formula & case & theory & remark & initial-state In 1s binding-energy shift (relative to its element's mean in the defect-free film) [eV] & initial-state In 1s binding-energy shift (relative to the same atom without the defect) [eV] \\
\hline
amorphous In-Ga-Zn oxide (In:Ga:Zn = 5:1:3) & In atom (bonded to 6 O; 3.87 Å from the defect) at interstitial H (charge -1; as a hydroxyl; nearest metals Zn at 2.4 Å, Zn at 2.4 Å, In at 2.7 Å, In at 2.7 Å and Ga at 2.7 Å) & r2SCAN & not checked against measurements; a learned potential made the glass; it may ionize in a larger cell; metals trap two of the electrons, and in HSE06 such forms are almost never as stable as charge +1; without the cell's charged background, about 0.2 eV higher per unit of positive charge; with the core hole its sign may differ & 0.31 & 0.11 \\
a-InGaZnO (In:Ga:Zn = 4:1:1) & In atom (bonded to 5 O; to 6 O without the defect; 2.35 Å from the defect) at an O vacancy (charge 0; the missing O was bonded to 4 In; nearest metals In at 1.7 Å, In at 1.9 Å, In at 2.4 Å, In at 2.7 Å and In at 3.5 Å) & r2SCAN & not checked against measurements; a learned potential made the glass; with the core hole its sign may differ & 0.20 & 0.62 \\
amorphous ternary oxide containing indium and zinc in a mole ratio of 5 to 1 & In atom (bonded to 6 O; 2.65 Å from the defect) at interstitial H (charge +1; as a hydroxyl; nearest metals In at 2.6 Å, In at 2.7 Å, In at 2.7 Å, In at 2.8 Å and In at 3.0 Å) & r2SCAN & not checked against measurements; a learned potential made the glass; without the cell's charged background, about 0.2 eV higher per unit of positive charge; with the core hole its sign may differ & 0.33 & 0.31 \\
amorphous InGaZnO4 of low density (4.75 g/cm³) & In atom (bonded to 5 O and 1 H; to 6 O without the defect; 2.34 Å from the defect) at an O vacancy holding one H (charge +1; as H on metal; the missing O was bonded to 1 In, 2 Ga and 1 Zn; nearest metals Ga at 1.9 Å, Ga at 2.2 Å, In at 2.3 Å, Zn at 2.5 Å and Ga at 3.0 Å) & r2SCAN & not checked against measurements; a learned potential made the glass; without the cell's charged background, about 0.2 eV higher per unit of positive charge; with the core hole its sign may differ & 0.30 & 0.57 \\
amorphous ternary oxide containing indium and gallium in a mole ratio of 2 to 1 & In atom (bonded to 6 O; 2.80 Å from the defect) at interstitial H (charge +1; as a hydroxyl; nearest metals In at 2.5 Å, In at 2.6 Å, Ga at 2.6 Å, In at 2.6 Å and In at 2.7 Å) & r2SCAN & not checked against measurements; a learned potential made the glass; without the cell's charged background, about 0.2 eV higher per unit of positive charge; with the core hole its sign may differ & -0.24 & 0.14 \\
a-InGaZnO (In:Ga:Zn = 3:1:2) & In atom (bonded to 5 O; 3.59 Å from the defect) at interstitial H (charge -1; as H on metal; nearest metals In at 1.7 Å, Zn at 2.4 Å, Zn at 2.4 Å, Zn at 2.5 Å and In at 2.8 Å) & r2SCAN & not checked against measurements; a learned potential made the glass; usually not the lowest form at this charge; without the cell's charged background, about 0.2 eV higher per unit of positive charge; with the core hole its sign may differ & -0.29 & -0.25 \\
a-InGaZnO (In:Ga:Zn = 4:2:3) & In atom (neighbours O at 2.11, 2.11, 2.20, 2.21 and 2.53 Å; H at 1.79 Å; nearest metal Ga at 3.32 Å; 1.79 Å from the defect) at an O vacancy holding one H (charge -1; as H on metal; the missing O was bonded to 3 In; nearest metals In at 1.7 Å, In at 2.1 Å, In at 2.3 Å, Ga at 3.0 Å and Zn at 3.1 Å) & r2SCAN & not checked against measurements; a learned potential made the glass; it may ionize in a larger cell; metals trap two of the electrons, and in HSE06 such forms are almost never as stable as charge +1; without the cell's charged background, about 0.2 eV higher per unit of positive charge; with the core hole its sign may differ & 0.15 & 0.24 \\
amorphous ternary oxide containing indium and zinc in a mole ratio of 1 to 1 & In atom (bonded to 6 O; 3.73 Å from the defect) at an O vacancy holding one H (charge +1; as H on metal; the missing O was bonded to 4 In; nearest metals In at 2.1 Å, In at 2.1 Å, In at 2.4 Å, In at 2.5 Å and In at 3.6 Å) & r2SCAN & not checked against measurements; a learned potential made the glass; without the cell's charged background, about 0.2 eV higher per unit of positive charge; with the core hole its sign may differ & 0.11 & 0.08 \\
a-InGaZnO (In:Ga:Zn = 2:2:1) & In atom (with a share of the trapped electrons; neighbours O at 2.21, 2.24, 2.30, 2.47 and 2.63 Å; nearest metal Zn at 2.73 Å; 3.31 Å from the defect) at interstitial H (charge -1; as a hydroxyl; nearest metals Ga at 2.3 Å, Ga at 2.8 Å, In at 2.9 Å, Zn at 2.9 Å and In at 3.3 Å) & r2SCAN & not checked against measurements; a learned potential made the glass; metals trap two of the electrons, and in HSE06 such forms are almost never as stable as charge +1; includes a lasting rearrangement of the glass; without the cell's charged background, about 0.2 eV higher per unit of positive charge; with the core hole its sign may differ & -0.04 & 0.24 \\
a-InGaZnO (In:Ga:Zn = 2:1:2) & In atom (bonded to 5 O; 3.95 Å from the defect) at an O vacancy (charge +2; the missing O was bonded to 2 In and 1 Zn; nearest metals In at 2.3 Å, In at 2.4 Å, Zn at 2.8 Å, In at 2.8 Å and In at 3.1 Å) & r2SCAN & not checked against measurements; a learned potential made the glass; without the cell's charged background, about 0.2 eV higher per unit of positive charge; with the core hole its sign may differ & 0.30 & 0.23 \\
amorphous ternary oxide containing indium and gallium in a mole ratio of 3 to 1 & In atom (bonded to 5 O; 3.06 Å from the defect) at interstitial H (charge -1; as a hydroxyl; nearest metals Ga at 2.5 Å, In at 2.6 Å, In at 2.9 Å, Ga at 3.0 Å and In at 3.1 Å) & r2SCAN & not checked against measurements; a learned potential made the glass; metals trap two of the electrons, and in HSE06 such forms are almost never as stable as charge +1; without the cell's charged background, about 0.2 eV higher per unit of positive charge; with the core hole its sign may differ & 0.05 & 0.07 \\
a-InGaZnO (In:Ga:Zn = 10:1:1) & In atom (bonded to 6 O; 3.62 Å from the defect) at interstitial H (charge -1; as H on metal; nearest metals In at 1.8 Å, In at 2.0 Å, Ga at 3.2 Å, In at 3.3 Å and Zn at 3.5 Å) & r2SCAN & not checked against measurements; a learned potential made the glass; usually not the lowest form at this charge; without the cell's charged background, about 0.2 eV higher per unit of positive charge; with the core hole its sign may differ & -0.16 & 0.02 \\
a-InGaZnO (In:Ga:Zn = 5:1:6) & In atom (bonded to 5 O; 3.79 Å from the defect) at an O vacancy (charge 0; the missing O was bonded to 2 In and 2 Zn; nearest metals In at 1.4 Å, Zn at 2.2 Å, Zn at 2.6 Å, Zn at 2.6 Å and In at 2.7 Å) & r2SCAN & not checked against measurements; a learned potential made the glass; with the core hole its sign may differ & 0.11 & 0.14 \\
amorphous ternary oxide containing indium and zinc in a mole ratio of 1 to 3 & In atom (bonded to 5 O; 2.09 Å from the defect) at an O vacancy holding one H (charge +1; as H on metal; the missing O was bonded to 1 In and 3 Zn; nearest metals Zn at 1.7 Å, In at 2.1 Å, Zn at 2.2 Å, Zn at 2.5 Å and Zn at 3.1 Å) & r2SCAN & not checked against measurements; a learned potential made the glass; without the cell's charged background, about 0.2 eV higher per unit of positive charge; with the core hole its sign may differ & 0.38 & 0.28 \\
a-InGaZnO (In:Ga:Zn = 2:1:1) & In atom (with a share of the trapped electrons; neighbours O at 2.14, 2.16 and 2.22 Å; nearest metal In at 2.72 Å; 3.39 Å from the defect) at interstitial H (charge -1; as a hydroxyl; nearest metals Zn at 2.5 Å, Zn at 2.6 Å, Ga at 2.7 Å, In at 2.8 Å and Ga at 3.0 Å) & r2SCAN & not checked against measurements; a learned potential made the glass; the structure isn't a minimum in HSE06; metals trap two of the electrons, and in HSE06 such forms are almost never as stable as charge +1; includes a lasting rearrangement of the glass; without the cell's charged background, about 0.2 eV higher per unit of positive charge; with the core hole its sign may differ & 0.56 & 0.32 \\
a-InGaZnO (In:Ga:Zn = 2:1:3) & In atom (with a share of the trapped electrons; neighbours O at 2.12, 2.23, 2.29 and 2.51 Å; H at 2.33 Å; nearest metal In at 2.98 Å; 2.1 Å from the defect) at an O vacancy holding one H (charge -1; as H on metal; the missing O was bonded to 2 In and 1 Zn; nearest metals Zn at 1.8 Å, In at 2.1 Å, In at 2.3 Å, In at 3.3 Å and In at 3.4 Å) & r2SCAN & not checked against measurements; a learned potential made the glass; metals trap two of the electrons, and in HSE06 such forms are almost never as stable as charge +1; includes a lasting rearrangement of the glass; without the cell's charged background, about 0.2 eV higher per unit of positive charge; with the core hole its sign may differ & 0.54 & 0.69 \\
a-InGaZnO (In:Ga:Zn = 1:3:6) & In atom (neighbours O at 2.03, 2.14, 2.34 and 2.59 Å; H at 1.73 Å; nearest metal Zn at 3.16 Å; 1.73 Å from the defect) at an O vacancy holding one H (charge -1; as H on metal; the missing O was bonded to 1 In and 2 Zn; nearest metals Zn at 1.8 Å, In at 2.1 Å, Zn at 2.8 Å, Zn at 2.8 Å and Zn at 3.0 Å) & r2SCAN & not checked against measurements; a learned potential made the glass; it may ionize in a larger cell; metals trap two of the electrons, and in HSE06 such forms are almost never as stable as charge +1; without the cell's charged background, about 0.2 eV higher per unit of positive charge; with the core hole its sign may differ & 0.28 & 0.16 \\
a-InGaZnO (In:Ga:Zn = 1:3:2) & In atom (bonded to 6 O; 2.42 Å from the defect) at interstitial H (charge +1; as a hydroxyl; nearest metals Zn at 2.4 Å, In at 2.4 Å, Zn at 2.5 Å, Zn at 2.7 Å and Zn at 2.7 Å) & r2SCAN & not checked against measurements; a learned potential made the glass; without the cell's charged background, about 0.2 eV higher per unit of positive charge; with the core hole its sign may differ & 0.05 & 0.36 \\
amorphous ternary oxide containing indium and zinc in a mole ratio of 1 to 5 & In atom (with a share of the trapped electrons; neighbours O at 2.17, 2.22 and 2.27 Å; nearest metal Zn at 2.80 Å; 4.38 Å from the defect) at interstitial H (charge -1; as a hydroxyl; nearest metals Zn at 2.4 Å, Zn at 2.4 Å, Zn at 2.6 Å, Zn at 2.8 Å and Zn at 2.9 Å) & r2SCAN & not checked against measurements; a learned potential made the glass; it may ionize in a larger cell; metals trap two of the electrons, and in HSE06 such forms are almost never as stable as charge +1; includes a lasting rearrangement of the glass; without the cell's charged background, about 0.2 eV higher per unit of positive charge; with the core hole its sign may differ & 0.21 & 0.07 \\
amorphous ternary oxide containing indium and gallium in a mole ratio of 1 to 1 & In atom (neighbours O at 2.06, 2.09, 2.12, 2.15 and 2.39 Å; nearest metal In at 3.29 Å; 2.2 Å from the defect) at an O vacancy (charge +2; the missing O was bonded to 2 In and 1 Ga; nearest metals In at 2.2 Å, In at 2.2 Å, Ga at 2.3 Å, Ga at 3.5 Å and Ga at 3.5 Å) & r2SCAN & not checked against measurements; a learned potential made the glass; without the cell's charged background, about 0.2 eV higher per unit of positive charge; with the core hole its sign may differ & 0.76 & 0.96 \\
amorphous ternary oxide containing indium and zinc in a mole ratio of 2 to 1 & In atom (bonded to 5 O; 3.33 Å from the defect) at an O vacancy holding one H (charge -1; as H on metal; the missing O was bonded to 3 In; nearest metals In at 2.0 Å, In at 2.0 Å, In at 2.2 Å, In at 3.3 Å and In at 3.8 Å) & r2SCAN & not checked against measurements; a learned potential made the glass; the structure isn't a minimum in HSE06; it may ionize in a larger cell; metals trap two of the electrons, and in HSE06 such forms are almost never as stable as charge +1; includes a lasting rearrangement of the glass; without the cell's charged background, about 0.2 eV higher per unit of positive charge; with the core hole its sign may differ & 0.51 & 0.21 \\